First-principles data

DFT-r2SCAN predicts that triclinic MgCdZnSe₂S (P1) has a density of 4.401 g cm⁻³, an average nearest-neighbor distance of 2.435 Å, a lattice parameter a of 7.119 Å, a b of 7.124 Å, a length of lattice vector c of 7.142 Å and a mean bond length at the Se site for 4-fold coordination of 2.554 Å.

r2SCAN+D3(BJ) predicts that monoclinic Bi₆S₂Se₂Te₅ (C2/m) has a density of 7.261 g cm⁻³, an average nearest-neighbor distance of 2.926 Å, a lattice parameter a of 22.03 Å, a b of 4.248 Å, a length of lattice vector c of 10.67 Å and an angle β between the conventional lattice vectors a and c of 104.5 °.

DFT-PBEsol predicts that tetragonal ZrTaNb (I4mm) has a density of 10.59 g cm⁻³, an average nearest-neighbor distance of 2.836 Å, a lattice parameter a of 3.339 Å, a length of lattice vector c of 10.27 Å and a mean bond length between the Zr site and its 14 nearest neighbours of 3.137 Å.

DFT-r2SCAN gives trigonal AgCu₃Pt₂ (P3m1) a density of 13.75 g cm⁻³, an average nearest-neighbor distance of 2.604 Å, a lattice parameter a of 2.719 Å, a length of lattice vector c of 12.99 Å and a mean bond length between the Pt site and its 12 nearest neighbours of 2.717 Å.

DFT-HSE06 predicts that Al3Ga2P3Se3 (Pmm2) has a density of 3.685 g cm⁻³, an average nearest-neighbor distance of 2.367 Å, a lattice parameter a of 3.861 Å, a b of 11.61 Å, a length of lattice vector c of 5.532 Å and a mean bond length at the Ga site for 4-fold coordination of 2.385 Å.

DFT-r2SCAN predicts that tetragonal BaSr₂MgAg₂ (I4mm) has a density of 4.571 g cm⁻³, an average nearest-neighbor distance of 3.446 Å, a lattice parameter a of 5.678 Å, a length of lattice vector c of 24.91 Å, a mean bond length at the Ba site for 13-fold coordination of 3.710 Å and a mean bond length at the Sr site for 13-fold coordination of 3.696 Å.

DFT-r2SCAN gives tetragonal K₂NaLuF₆ (I4/m) a density of 4.072 g cm⁻³, an average nearest-neighbor distance of 2.257 Å, a lattice parameter a of 6.025 Å, a length of lattice vector c of 8.765 Å and a mean bond length between the K site and its 12 nearest neighbours of 3.057 Å.

DFT-r2SCAN gives tetragonal Ca₄AsSeSCl (I4̄m2) a density of 3.144 g cm⁻³, an average nearest-neighbor distance of 2.872 Å, a lattice parameter a of 5.834 Å, a length of lattice vector c of 11.85 Å, a mean bond length at the S site for 6-fold coordination of 2.909 Å and a mean bond length at the Se site for 6-fold coordination of 2.959 Å.

DFT-r2SCAN gives cubic CaYCu₄ (F4̄3m) a density of 6.278 g cm⁻³, an average nearest-neighbor distance of 2.760 Å, a lattice parameter a of 7.401 Å and a mean bond length between the Ca site and its 16 nearest neighbours of 3.102 Å.

DFT-r2SCAN gives Cs2ZnCl2F3 (Cmmm) a density of 4.180 g cm⁻³, an average nearest-neighbor distance of 2.354 Å, a lattice parameter a of 7.825 Å, a b of 11.10 Å, a length of lattice vector c of 4.200 Å and a ⟨d_NN⟩ for F of 1.959 Å.

DFT-r2SCAN predicts that orthorhombic Rh₆As₃P (Fmm2) has a density of 9.649 g cm⁻³, an average nearest-neighbor distance of 2.362 Å, a lattice parameter a of 6.756 Å, a b of 6.996 Å, a length of lattice vector c of 12.72 Å and a mean bond length at the P site for 7-fold coordination of 2.405 Å.

DFT-PBEsol gives orthorhombic MnIr (Cmmm) (remark: not the ground state) a density of 16.49 g cm⁻³, an average nearest-neighbor distance of 2.417 Å, a lattice parameter a of 5.677 Å, a b of 6.574 Å, a length of lattice vector c of 2.668 Å and a mean bond length between the Mn site and its 11 nearest neighbours of 2.566 Å.

r2SCAN+D3(BJ) predicts that rhombohedral ScAs₃Te₆ (R3m) has a density of 6.060 g cm⁻³, an average nearest-neighbor distance of 2.850 Å, a lattice parameter a of 4.058 Å, a length of lattice vector c of 59.68 Å and an average distance from the Te site to its first coordination shell of 2.909 Å.

DFT-HSE06 gives Li2Mg2SbAs (P4mm) a density of 3.241 g cm⁻³, an average nearest-neighbor distance of 2.676 Å, a lattice parameter a of 4.382 Å, a length of lattice vector c of 6.913 Å and a mean bond length between the As site and its 9 nearest neighbours of 2.915 Å.

r2SCAN+D3(BJ) predicts that monoclinic TiMo₂SnS₈ (P2/m) has a density of 4.275 g cm⁻³, an average nearest-neighbor distance of 2.443 Å, a lattice parameter a of 6.153 Å, a b of 3.400 Å, a length of lattice vector c of 11.42 Å and an angle β between the conventional lattice vectors a and c of 90.42 °.

DFT-r2SCAN predicts that cubic TaPtGa (F4̄3m) (-2% axial strain in the [110] direction) has a density of 13.66 g cm⁻³, an average nearest-neighbor distance of 2.592 Å, a shortest Pt–neighbor distance in the first coordination shell of 2.592 Å, a d_max from Pt to its first coordination shell of 2.610 Å and a mean transverse strain ε_trans of 0.663 %.